Mn replacing Sn (MnSn) in chalcopyrite zinc tin antimonide (25% Mn-doped) was studied in PBEsol+DMFT, where its maximum long-time d-shell magnetic moment in the paramagnetic phase equals 4.580 μB and its max. instantaneous d moment equals 4.636 μB.
the YScIrNi(110) surface in F-43m, #216 (slab thickness = 4.6 Å) was studied in PBEsol+DMFT, where its maximum long-time d-shell magnetic moment in the paramagnetic phase equals 0.055 μB, its max. instantaneous d moment equals 0.982 μB and its quasiparticle mass renormalization equals 1.067.
FePt9Ga2 in P4/mmm, #123 was studied in PBEsol+DMFT (remark: not the ground state), where its maximum long-time d-shell magnetic moment in the paramagnetic phase equals 2.919 μB and its max. instantaneous d moment equals 3.049 μB.
Within PBEsol+DMFT, SrAgCrSe3 in P21/m, #11 is found to have a maximum long-time d-shell magnetic moment in the paramagnetic phase of 3.279 μB and a max. instantaneous d moment of 3.471 μB.
Within PBEsol+DMFT, the MgFe6Ge4(0001) surface in R-3m, #166 (slab thickness = 19.5 Å) is found to have a maximum long-time d-shell magnetic moment in the paramagnetic phase of 1.938 μB, a max. instantaneous d moment of 2.432 μB and a quasiparticle mass renormalization of 4.062.
Within PBEsol+DMFT, PbFe2P4O14 in P-1, #2 (remark: not the ground state) is found to have a maximum long-time d-shell magnetic moment in the paramagnetic phase of 4.725 μB and a max. instantaneous d moment of 4.750 μB.
Within PBEsol+DMFT, Fe substituting for Ag in chalcopyrite AgAlS2 in I-42d (1 in 8) is found to have a maximum long-time d-shell magnetic moment in the paramagnetic phase of 2.879 μB and a max. instantaneous d moment of 2.919 μB.
A (110) film of VMnAl2 (about 12 Å thick, with Si for the outermost Al) was studied in PBEsol+DMFT, where its maximum long-time d-shell magnetic moment in the paramagnetic phase equals 1.085 μB, its max. instantaneous d moment equals 2.281 μB and its quasiparticle mass renormalization equals 1.688.
Within PBEsol+DMFT, RbCrSe2 in R3m is found to have a maximum long-time d-shell magnetic moment in the paramagnetic phase of 3.272 μB and a max. instantaneous d moment of 3.462 μB.
Within PBEsol+DMFT, Ti2Sn in I4/mmm, #139 is found to have a maximum long-time d-shell magnetic moment in the paramagnetic phase of 0.167 μB, a max. instantaneous d moment of 1.683 μB and a quasiparticle mass renormalization of 1.226.
BaMnIrAs2 in I-4m2, #119 was studied in PBEsol+DMFT (remark: not the ground state), where its maximum long-time d-shell magnetic moment in the paramagnetic phase equals 2.797 μB and its max. instantaneous d moment equals 3.164 μB.
Within PBEsol+DMFT, Cu substituting for Mn in MnRh2S4 in I41/amd (1 in 4) is found to have a maximum long-time d-shell magnetic moment in the paramagnetic phase of 4.663 μB and a max. instantaneous d moment of 4.703 μB.
Within PBEsol+DMFT, S substituting for Te (site 2 of 3) in VPt3Se5Te3 in P3m1 (1 in 9) is found to have a maximum long-time d-shell magnetic moment in the paramagnetic phase of 1.834 μB and a max. instantaneous d moment of 2.435 μB.
Within PBEsol+DMFT, a neutral C vacancy (Vac_C) (next to 6 V) in Ta3V2C5 in R-3m, #166 (40 atoms per supercell) is found to have a maximum long-time d-shell magnetic moment in the paramagnetic phase of 0.163 μB and a max. instantaneous d moment of 1.768 μB.
The (001) surface of NbIr in P21/m (14.6 Å film) was studied in PBEsol+DMFT, where its maximum long-time d-shell magnetic moment in the paramagnetic phase equals 0.110 μB, its max. instantaneous d moment equals 1.734 μB and its quasiparticle mass renormalization equals 1.074.
FeCoP4 in P2/m, #10 was studied in PBEsol+DMFT, where its maximum long-time d-shell magnetic moment in the paramagnetic phase equals 0.282 μB and its max. instantaneous d moment equals 1.573 μB.